Computed values

- (001)-oriented Cu9 K1 Si4 surface (I4/mcm): r²SCAN (remark: on (001), O next to Cu and K, H to Cu and Si) dissociation barrier of adsorbed H$_2$O (r2SCAN) 0.87 eV, dissociative adsorption barrier of gas-phase H$_2$O (r2SCAN) 0.36 eV, dissociative chemisorption energy of H$_2$O with fragments on neighbouring sites at the r²SCAN level -0.09 eV, r2SCAN transition-state energy for H$_2$O dissociation 0.363 eV
- Ti3Co20B6 (Fm-3m), (111) surface: r²SCAN (remark: on the TiB3 side of (111), O next to Ti, H to Co and Ti) dissociation barrier of adsorbed H$_2$O (r2SCAN) 0.49 eV, r2SCAN transition-state energy for H$_2$O dissociation -0.698 eV
- (011)-oriented Cu2 Y2 Zn1 surface (Immm): r²SCAN (remark: on (011), O next to Y, H to Cu and Y) dissociation barrier of adsorbed H$_2$O (r2SCAN) 0.18 eV, r2SCAN transition-state energy for H$_2$O dissociation -0.77 eV, dissociative chemisorption energy of H$_2$O with fragments on neighbouring sites at the r²SCAN level -2.73 eV
- (0001)-oriented Hf6 Ti1 Zr1 surface (P$\bar{6}$m2): r²SCAN (remark: on the Hf3Ti side of (0001), next to Hf) dissociation barrier of adsorbed H$_2$O (r2SCAN) 0.22 eV
- (041)-oriented Mo1 Ta7 surface (Cmmm): r²SCAN (remark: on (041), next to Ta) dissociation barrier of adsorbed H$_2$O (r2SCAN) 0.15 eV, dissociative chemisorption energy of H$_2$O with fragments on neighbouring sites at the r²SCAN level -3.30 eV, r2SCAN transition-state energy for H$_2$O dissociation -0.635 eV
- (100)-oriented A15 Nb$_3$Ir surface: r²SCAN (remark: on the Nb side of (100), O next to Nb, H to Ir and Nb) dissociation barrier of adsorbed H$_2$O (r2SCAN) 0.21 eV, r2SCAN transition-state energy for H$_2$O dissociation -0.758 eV
- CaHf3N4 (R-3m), (01-18) surface: r²SCAN (remark: on (01−18), O next to Hf, H to Hf and N) dissociation barrier of adsorbed H$_2$O (r2SCAN) 0.13 eV, r2SCAN transition-state energy for H$_2$O dissociation -0.619 eV
- NbMn2 (P63/mmc), (10-10) surface: r²SCAN (remark: on (10−10), O next to Nb, H to Mn and Nb) dissociation barrier of adsorbed H$_2$O (r2SCAN) 0.29 eV, r2SCAN transition-state energy for H$_2$O dissociation -0.519 eV
- (0001)-oriented Ca1 Cu2 Zn3 surface (P6/mmm): r²SCAN (remark: on the CaCu2 side of (0001), O next to Ca, H to Ca and Cu) dissociation barrier of adsorbed H$_2$O (r2SCAN) 0.61 eV, r2SCAN transition-state energy for H$_2$O dissociation -0.137 eV
- (110)-oriented Cu2 Zn1 Zr1 surface (Fm$\bar{3}$m): r²SCAN (remark: on (110), O next to Zr, H to Cu and Zr) dissociation barrier of adsorbed H$_2$O (r2SCAN) 0.37 eV, dissociative chemisorption energy of H$_2$O with fragments on neighbouring sites at the r²SCAN level -2.55 eV, r2SCAN transition-state energy for H$_2$O dissociation -0.731 eV
- (210)-oriented Ir1 Nb1 Si1 surface (Pnma): r²SCAN (remark: on (210), O next to Nb, H to Ir and Nb) dissociation barrier of adsorbed H$_2$O (r2SCAN) 0.53 eV, r2SCAN transition-state energy for H$_2$O dissociation -0.561 eV
- (001)-oriented Mo1 N1 Zr1 surface (P4/nmm): r²SCAN (remark: on (001), O next to Zr, H to N and Zr) dissociation barrier of adsorbed H$_2$O (r2SCAN) 0.34 eV, r2SCAN transition-state energy for H$_2$O dissociation -0.31 eV
- (0001)-oriented Hf1 Nb1 Ni6 surface (P$\bar{6}$m2): r²SCAN (remark: on the HfNi3 side of (0001), O next to Hf, H to Hf and Ni) dissociation barrier of adsorbed H$_2$O (r2SCAN) 0.35 eV, r2SCAN transition-state energy for H$_2$O dissociation -0.615 eV
- (01$\bar{1}$5)-oriented eta-Hf$_3$N$_2$ surface (R$\bar{3}$m): r²SCAN (remark: on (01−15), next to Hf) dissociation barrier of adsorbed H$_2$O (r2SCAN) 0.20 eV, dissociative chemisorption energy of H$_2$O with fragments on neighbouring sites at the r²SCAN level -3.99 eV, r2SCAN transition-state energy for H$_2$O dissociation -0.67 eV
- (111)-oriented Cu15 Ge4 surface (I$\bar{4}$3d): r²SCAN (remark: on the Cu side of (111), next to Cu) dissociation barrier of adsorbed H$_2$O (r2SCAN) 1.13 eV, dissociative adsorption barrier of gas-phase H$_2$O (r2SCAN) 0.54 eV, dissociative chemisorption energy of H$_2$O with fragments on neighbouring sites at the r²SCAN level -0.78 eV, r2SCAN transition-state energy for H$_2$O dissociation 0.541 eV
- (116)-oriented Ga2 Hf1 surface (I4$_1$/amd): r²SCAN (remark: on (116), O next to Hf, H to Ga and Hf) dissociation barrier of adsorbed H$_2$O (r2SCAN) 0.56 eV, r2SCAN transition-state energy for H$_2$O dissociation -0.386 eV